{"compound": "perovskite SrTiO₃ with 1 Y substituting for Ti and 1 H interstitial per 4 formula units", "system": "lowest arrangement found, stress-free, space group P1, pseudocubic axes a ≤ b ≤ c, single domain at 0 K and fixed strain", "method": "DFT (LDA)", "remark": "the same calculation in r2SCAN+rVV10 missed its lab check; the cell is polar, so this may be a frozen ferroelectric's response; omits the quantum motion that keeps real SrTiO3 non-polar", "orientationally averaged static dielectric constant": 64.7, "total (electronic + ionic) dielectric constant along a": 73.4, "b-axis static dielectric constant": 97.3, "total (ionic + electronic) dielectric constant in the c direction": 23.4}
{"compound": "Sc-substituted m-phase Hf₀.₅Zr₀.₅O₂ (P21/c) with a Sc cation fraction of 6.25% and a compensating O-vacancy fraction of 1.56%", "system": "clamped to the polar phase's (111) plane at +1% biaxial strain, in its own lowest orientation, one quasi-random Hf15Zr15Sc2O63 cell", "method": "DFT-r2SCAN", "remark": "not checked against measurements", "average low-frequency dielectric constant at constant strain": 19.7, "static κ normal to the film at fixed strain, with the long axis about 55° and the 2-fold axis about 55° off the film normal and the normal in the obtuse angle": 20.6, "orientationally averaged ε_∞": 4.82, "smallest principal component of the clamped static dielectric tensor": 17.2, "intermediate principal component of the static permittivity tensor (clamped)": 20.6, "largest eigenvalue of the static dielectric tensor at fixed strain": 21.3}
{"compound": "anatase TiO2 with 2 N for O and 1 O vacancy in 16 formula units", "system": "lowest arrangement found, stress-free, space group Pm, the ideal anatase cell's axes a ≤ b, single domain at 0 K and fixed strain", "method": "DFT (LDA)", "remark": "the same calculation in r2SCAN+rVV10 missed its lab check", "orientationally averaged static dielectric constant": 37.2, "total (electronic + ionic) dielectric constant along a": 40.9, "b-axis static dielectric constant": 45.1, "total (ionic + electronic) dielectric constant in the c direction": 25.6}
{"compound": "gallium-doped Hf₀.₅Zr₀.₅O₂ in the polar Pca2_1 phase, Ga on 6.25% of cation sites with compensating V_O on 1.56% of O sites", "system": "(111) film at +2% biaxial strain, one quasi-random Hf15Zr15Ga2O63 cell", "method": "DFT (LDA)", "remark": "not checked against measurements", "average low-frequency dielectric constant at constant strain": 25.8, "static dielectric constant normal to the film at fixed strain": 26.1, "orientationally averaged ε_∞": 5.25, "low-frequency dielectric constant along [100], the long axis, at constant strain": 20.9, "clamped static relative permittivity along b": 27.4, "low-frequency dielectric constant along [001], the polar axis, at constant strain": 29.1}
{"compound": "monoclinic (P21/c) ZrO2 with Al on 6.25% of the cation sites, Sc on 6.25% of the cation sites and compensating vacancies on 3.12% of the O sites", "system": "stress-free, one quasi-random Zr28Al2Sc2O62 cell", "method": "DFT-HSE06", "average low-frequency dielectric constant at constant strain": 22.9, "smallest principal component of the clamped static dielectric tensor": 17.1, "intermediate principal component of the static permittivity tensor (clamped)": 20.1, "largest eigenvalue of the static dielectric tensor at fixed strain": 31.4}
{"compound": "Hf₀.₅Zr₀.₅O₂ in the tetragonal P42/nmc structure with V replacing 12.5% of the cations and N replacing 6.25% of the anions", "system": "stress-free, one quasi-random Hf14Zr14V4O60N4 cell", "method": "DFT (LDA)", "remark": "the same calculation in r2SCAN+rVV10 missed its lab check; the tetragonal cell is distorted, and is tetragonal only on average", "average low-frequency dielectric constant at constant strain": 38.9, "smallest principal component of the clamped static dielectric tensor": 21.7, "intermediate principal component of the static permittivity tensor (clamped)": 39.2, "largest eigenvalue of the static dielectric tensor at fixed strain": 56.0}
{"compound": "(Sr, Ta) co-doped rutile TiO₂ with 1 Sr and 2 Ta on Ti sites in 8 formula units", "system": "lowest arrangement found, stress-free, space group Cm, the ideal rutile cell's axes a ≤ b, single domain at 0 K and fixed strain", "method": "DFT-PBEsol", "remark": "the same calculation in r2SCAN+rVV10 missed its lab check; the cell is polar, so this may be a frozen ferroelectric's response; undoped rutile TiO2 comes out much too soft", "orientationally averaged static dielectric constant": 33.4, "total (electronic + ionic) dielectric constant along a": 32.7, "b-axis static dielectric constant": 32.7, "total (ionic + electronic) dielectric constant in the c direction": 34.9}
{"compound": "perovskite-structured LaScO₃", "system": "(110) film at -2% biaxial strain, space group Pnma, pseudocubic axes a ≤ b, single domain at 0 K and fixed strain", "method": "r2SCAN+rVV10 with PBEsol's Born charges and ε∞", "remark": "not checked against measurements", "orientationally averaged static dielectric constant": 27.1, "out-of-plane static κ": 27.4, "total (electronic + ionic) dielectric constant along a": 27.8, "b-axis static dielectric constant": 27.8, "total (ionic + electronic) dielectric constant in the c direction": 25.5}
{"compound": "tetragonal (P42/nmc) Hf₀.₅Zr₀.₅O₂:Sb with Sb at a cation-site fraction of 6.25% and compensating V_O at an O-site fraction of 1.56%", "system": "stress-free, one quasi-random Hf15Zr15Sb2O63 cell", "method": "DFT-r2SCAN", "remark": "the same calculation in r2SCAN+rVV10 missed its lab check; the tetragonal cell is distorted, and is tetragonal only on average", "average low-frequency dielectric constant at constant strain": 37.7, "smallest principal component of the clamped static dielectric tensor": 23.1, "intermediate principal component of the static permittivity tensor (clamped)": 39.8, "largest eigenvalue of the static dielectric tensor at fixed strain": 50.4}
{"compound": "perovskite CaTiO₃:La,Ga (4 La_Ca + 4 Ga_Ti per 8 f.u.)", "system": "one quasi-random cell, stress-free, space group P1, pseudocubic axes a ≤ b ≤ c, single domain at 0 K and fixed strain", "method": "DFT-PBEsol", "remark": "the same calculation in r2SCAN+rVV10 missed its lab check; the perovskite cell's tilts and polarity may come from its cation order; the cell is polar, so this may be a frozen ferroelectric's response; r2SCAN+rVV10 overestimates undoped CaTiO3's permittivity", "orientationally averaged static dielectric constant": 75.5, "total (electronic + ionic) dielectric constant along a": 72.0, "b-axis static dielectric constant": 109, "total (ionic + electronic) dielectric constant in the c direction": 44.9}
{"compound": "anatase TiO₂:Y,P (1 Y and 1 P at Ti sites, 8-formula-unit cell)", "system": "lowest arrangement found, stress-free, space group Cm, the ideal anatase cell's axes a ≤ b, single domain at 0 K and fixed strain", "method": "DFT (LDA)", "remark": "the same calculation in r2SCAN+rVV10 missed its lab check; the anatase cell is partly reconstructed", "orientationally averaged static dielectric constant": 24.2, "total (electronic + ionic) dielectric constant along a": 24.1, "b-axis static dielectric constant": 32.5, "total (ionic + electronic) dielectric constant in the c direction": 15.9}
{"compound": "polar orthorhombic (Pca21) ZrO2 with Gd on 6.25% of the cation sites, Ga on 6.25% of the cation sites and compensating vacancies on 3.12% of the O sites", "system": "stress-free, one quasi-random Zr28Gd2Ga2O62 cell", "method": "DFT-PBEsol", "average low-frequency dielectric constant at constant strain": 29.4, "low-frequency dielectric constant along [100], the long axis, at constant strain": 22.6, "clamped static relative permittivity along b": 27.2, "low-frequency dielectric constant along [001], the polar axis, at constant strain": 38.4}
{"compound": "tetragonal (P42/nmc) Hf0.75Zr0.25O2 with Ga on 6.25% of the cation sites and compensating vacancies on 1.56% of the O sites", "system": "stress-free, one quasi-random Hf23Zr7Ga2O63 cell", "method": "DFT-r2SCAN", "remark": "the same calculation in r2SCAN+rVV10 missed its lab check; the tetragonal cell is distorted, and is tetragonal only on average; the cell is held, and may deform if free; functionals disagree widely; the atoms moved further after the cell was relaxed, which leaves some stress", "average low-frequency dielectric constant at constant strain": 29.8, "smallest principal component of the clamped static dielectric tensor": 19.5, "intermediate principal component of the static permittivity tensor (clamped)": 30.8, "largest eigenvalue of the static dielectric tensor at fixed strain": 39.1}
{"compound": "polar Pca2₁ orthorhombic Hf₀.₅Zr₀.₅O₂", "system": "(001) film at +1% biaxial strain, one quasi-random Hf16Zr16O64 cell", "method": "r2SCAN+rVV10", "remark": "not checked against measurements", "average low-frequency dielectric constant at constant strain": 23.9, "static dielectric constant normal to the film at fixed strain": 24.6, "orientationally averaged ε_∞": 4.90, "low-frequency dielectric constant along [100], the long axis, at constant strain": 20.7, "clamped static relative permittivity along b": 26.5, "low-frequency dielectric constant along [001], the polar axis, at constant strain": 24.6}
{"compound": "rutile TiO2 with 1 Pb for Ti and 2 F for O in 8 formula units", "system": "lowest arrangement found, stress-free, space group Imm2, the ideal rutile cell's axes a ≤ b, single domain at 0 K and fixed strain", "method": "DFT (LDA)", "remark": "the same calculation in r2SCAN+rVV10 missed its lab check; undoped rutile TiO2 comes out much too soft", "orientationally averaged static dielectric constant": 31.9, "total (electronic + ionic) dielectric constant along a": 31.8, "b-axis static dielectric constant": 31.8, "total (ionic + electronic) dielectric constant in the c direction": 32.1}
{"compound": "Ca-substituted m-phase Hf₀.₅Zr₀.₅O₂ (P21/c) with a Ca cation fraction of 3.12% and a compensating O-vacancy fraction of 1.56%", "system": "clamped to the polar phase's (001) plane at +1% biaxial strain, in its own lowest orientation, one quasi-random Zr16Hf15CaO63 cell", "method": "DFT-r2SCAN", "remark": "not checked against measurements", "average low-frequency dielectric constant at constant strain": 19.5, "static κ normal to the film at fixed strain, long axis out-of-plane, 2-fold axis in-plane": 16.4, "orientationally averaged ε_∞": 4.66, "smallest principal component of the clamped static dielectric tensor": 16.1, "intermediate principal component of the static permittivity tensor (clamped)": 21.1, "largest eigenvalue of the static dielectric tensor at fixed strain": 21.4}
{"compound": "polar orthorhombic (Pca21) ZrO₂ with Mg on 3.12% of the cation sites and W on 3.12% of the cation sites", "system": "stress-free, one quasi-random Zr30MgWO64 cell", "method": "DFT (LDA)", "average low-frequency dielectric constant at constant strain": 25.1, "low-frequency dielectric constant along [100], the long axis, at constant strain": 21.7, "clamped static relative permittivity along b": 27.1, "low-frequency dielectric constant along [001], the polar axis, at constant strain": 26.5}
{"compound": "perovskite SrTiO₃:Y,Al (6 Y_Sr + 6 Al_Ti per 8 f.u.)", "system": "one quasi-random cell, stress-free, space group Pm, pseudocubic axes a ≤ b ≤ c, single domain at 0 K and fixed strain", "method": "DFT (LDA)", "remark": "the same calculation in r2SCAN+rVV10 missed its lab check; omits the quantum motion that keeps real SrTiO3 non-polar", "orientationally averaged static dielectric constant": 22.1, "total (electronic + ionic) dielectric constant along a": 24.6, "b-axis static dielectric constant": 20.3, "total (ionic + electronic) dielectric constant in the c direction": 21.5}
{"compound": "Mg-substituted m-phase ZrO₂ (P21/c) with a Mg cation fraction of 3.12% and a compensating O-vacancy fraction of 1.56%", "system": "clamped to the polar phase's (001) plane at 0% biaxial strain, in its own lowest orientation, one quasi-random Zr31MgO63 cell", "method": "DFT (LDA)", "remark": "not checked against measurements", "average low-frequency dielectric constant at constant strain": 18.9, "static κ normal to the film at fixed strain, long axis out-of-plane, 2-fold axis in-plane": 15.9, "orientationally averaged ε_∞": 5.23, "smallest principal component of the clamped static dielectric tensor": 15.8, "intermediate principal component of the static permittivity tensor (clamped)": 20.2, "largest eigenvalue of the static dielectric tensor at fixed strain": 20.9}
{"compound": "CaTiO₃ (perovskite, 8 f.u.) with 1 Y-for-Ti and 1 Nb-for-Ti substitutions", "system": "lowest arrangement found, stress-free, space group P1, pseudocubic axes a ≤ b ≤ c, single domain at 0 K and fixed strain", "method": "DFT (LDA)", "remark": "the same calculation in r2SCAN+rVV10 missed its lab check; the cell is polar, so this may be a frozen ferroelectric's response; r2SCAN+rVV10 overestimates undoped CaTiO3's permittivity", "orientationally averaged static dielectric constant": 142, "total (electronic + ionic) dielectric constant along a": 123, "b-axis static dielectric constant": 243, "total (ionic + electronic) dielectric constant in the c direction": 60.5}
{"compound": "tetragonal (P42/nmc) Hf0.5Zr0.5O2 with La on 18.8% of the cation sites and compensating vacancies on 4.69% of the O sites", "system": "stress-free, one quasi-random Hf13Zr13La6O61 cell", "method": "DFT-PBEsol", "remark": "the same calculation in r2SCAN+rVV10 missed its lab check; the tetragonal cell is distorted, and is tetragonal only on average; nearer to cubic than to tetragonal", "average low-frequency dielectric constant at constant strain": 30.7, "smallest principal component of the clamped static dielectric tensor": 25.7, "intermediate principal component of the static permittivity tensor (clamped)": 31.8, "largest eigenvalue of the static dielectric tensor at fixed strain": 34.7}
{"compound": "monoclinic ZrO₂ (P21/c) missing 4.69% of its O atoms, with the resulting vacancies uncompensated", "system": "stress-free, Zr32O61 cell", "method": "DFT-r2SCAN", "remark": "not checked against measurements", "average low-frequency dielectric constant at constant strain": 20.4, "orientationally averaged ε_∞": 5.73, "smallest principal component of the clamped static dielectric tensor": 16.6, "intermediate principal component of the static permittivity tensor (clamped)": 21.4, "largest eigenvalue of the static dielectric tensor at fixed strain": 23.2}
{"compound": "Gd-substituted m-phase HfO₂ (P21/c) with a Gd cation fraction of 6.25% and a compensating O-vacancy fraction of 1.56%", "system": "clamped to the polar phase's (111) plane at +3% biaxial strain, in its own lowest orientation, one quasi-random Hf30Gd2O63 cell", "method": "DFT-PBEsol", "remark": "not checked against measurements", "average low-frequency dielectric constant at constant strain": 19.2, "static κ normal to the film at fixed strain, with the long axis about 55° and the 2-fold axis about 55° off the film normal and the normal in the obtuse angle": 19.3, "orientationally averaged ε_∞": 5.00, "smallest principal component of the clamped static dielectric tensor": 15.8, "intermediate principal component of the static permittivity tensor (clamped)": 20.2, "largest eigenvalue of the static dielectric tensor at fixed strain": 21.6}
{"compound": "Al-substituted m-phase HfO₂ (P21/c) with an Al cation fraction of 6.25% and a compensating O-vacancy fraction of 1.56%", "system": "clamped to the polar phase's (001) plane at -3% biaxial strain, in its own lowest orientation, one quasi-random Hf30Al2O63 cell", "method": "DFT-r2SCAN", "remark": "not checked against measurements", "average low-frequency dielectric constant at constant strain": 16.9, "static κ normal to the film at fixed strain, long axis out-of-plane, 2-fold axis in-plane": 14.8, "orientationally averaged ε_∞": 4.50, "smallest principal component of the clamped static dielectric tensor": 14.1, "intermediate principal component of the static permittivity tensor (clamped)": 17.8, "largest eigenvalue of the static dielectric tensor at fixed strain": 18.9}
{"compound": "polar orthorhombic (Pca21) ZrO₂ with Y on 9.38% of the cation sites and V on 9.38% of the cation sites", "system": "stress-free, one quasi-random Zr26Y3V3O64 cell", "method": "DFT-PBEsol", "remark": "the polar phase is strongly distorted; the cell is held, and may deform if free", "average low-frequency dielectric constant at constant strain": 39.0, "low-frequency dielectric constant along [100], the long axis, at constant strain": 32.1, "clamped static relative permittivity along b": 38.2, "low-frequency dielectric constant along [001], the polar axis, at constant strain": 46.8}
{"compound": "polar orthorhombic (Pca21) Hf0.5Zr0.5O2 with La on 6.25% of the cation sites and Ta on 6.25% of the cation sites", "system": "stress-free, one quasi-random Hf14Zr14La2Ta2O64 cell", "method": "DFT-PBEsol", "average low-frequency dielectric constant at constant strain": 26.2, "low-frequency dielectric constant along [100], the long axis, at constant strain": 22.8, "clamped static relative permittivity along b": 29.2, "low-frequency dielectric constant along [001], the polar axis, at constant strain": 26.6}
{"compound": "P21/c monoclinic phase of Hf₀.₅Zr₀.₅O₂ with Ti dopants occupying 6.25% of cation sites", "system": "clamped to the polar phase's (001) plane at +1% biaxial strain, in its own lowest orientation, one quasi-random Hf15Zr15Ti2O64 cell", "method": "DFT-r2SCAN", "remark": "not checked against measurements", "average low-frequency dielectric constant at constant strain": 21.1, "static κ normal to the film at fixed strain, long axis out-of-plane, 2-fold axis in-plane": 17.2, "orientationally averaged ε_∞": 4.85, "smallest principal component of the clamped static dielectric tensor": 16.7, "intermediate principal component of the static permittivity tensor (clamped)": 23.2, "largest eigenvalue of the static dielectric tensor at fixed strain": 23.4}
{"compound": "tetragonal (P42/nmc) ZrO₂:Ba with Ba at a cation-site fraction of 3.12% and compensating V_O at an O-site fraction of 1.56%", "system": "clamped to the polar phase's (111) plane at +3% biaxial strain, in its own lowest orientation, one quasi-random Zr31BaO63 cell", "method": "DFT-PBEsol", "remark": "the same calculation in r2SCAN+rVV10 missed its lab check; the tetragonal cell is distorted, and is tetragonal only on average; linear only in small fields", "average low-frequency dielectric constant at constant strain": 27.7, "out-of-plane static dielectric constant (constant strain, fourfold axis ~55° from the surface normal)": 26.7, "smallest principal component of the clamped static dielectric tensor": 21.6, "intermediate principal component of the static permittivity tensor (clamped)": 27.3, "largest eigenvalue of the static dielectric tensor at fixed strain": 34.3}
{"compound": "Ba-substituted m-phase HfO₂ (P21/c) with a Ba cation fraction of 3.12% and a compensating O-vacancy fraction of 1.56%", "system": "clamped to the polar phase's (001) plane at +1% biaxial strain, in its own lowest orientation, one quasi-random Hf31BaO63 cell", "method": "DFT-r2SCAN", "remark": "not checked against measurements", "average low-frequency dielectric constant at constant strain": 18.9, "static κ normal to the film at fixed strain, long axis out-of-plane, 2-fold axis in-plane": 16.2, "orientationally averaged ε_∞": 4.55, "smallest principal component of the clamped static dielectric tensor": 15.7, "intermediate principal component of the static permittivity tensor (clamped)": 20.0, "largest eigenvalue of the static dielectric tensor at fixed strain": 21.0}
{"compound": "tetragonal (P42/nmc) ZrO₂:Y with Y at a cation-site fraction of 6.25% and compensating V_O at an O-site fraction of 1.56%", "system": "clamped to the polar phase's (001) plane at -2% biaxial strain, in its own lowest orientation, one quasi-random Zr30Y2O63 cell", "method": "DFT-PBEsol", "remark": "the same calculation in r2SCAN+rVV10 missed its lab check", "average low-frequency dielectric constant at constant strain": 36.9, "zero-frequency out-of-plane permittivity, strain-clamped, with in-plane fourfold axis": 45.8, "smallest principal component of the clamped static dielectric tensor": 22.5, "intermediate principal component of the static permittivity tensor (clamped)": 41.4, "largest eigenvalue of the static dielectric tensor at fixed strain": 46.9}
{"compound": "neodymium-doped HfO₂ in the polar Pca2_1 phase, Nd on 6.25% of cation sites with compensating V_O on 1.56% of O sites", "system": "(111) film at 0% biaxial strain, one quasi-random Hf30Nd2O63 cell", "method": "DFT-PBEsol", "remark": "not checked against measurements", "average low-frequency dielectric constant at constant strain": 23.0, "static dielectric constant normal to the film at fixed strain": 22.9, "orientationally averaged ε_∞": 5.10, "low-frequency dielectric constant along [100], the long axis, at constant strain": 20.4, "clamped static relative permittivity along b": 24.8, "low-frequency dielectric constant along [001], the polar axis, at constant strain": 23.8}
{"compound": "polar orthorhombic (Pca21) HfO2 with Si on 6.25% of the cation sites, with the dopants filling adjacent cation planes in turn, normal to the polar phase's c axis", "system": "stress-free, Hf30Si2O64 cell", "method": "DFT-r2SCAN", "average low-frequency dielectric constant at constant strain": 22.7, "low-frequency dielectric constant along [100], the long axis, at constant strain": 18.5, "clamped static relative permittivity along b": 24.3, "low-frequency dielectric constant along [001], the polar axis, at constant strain": 25.4}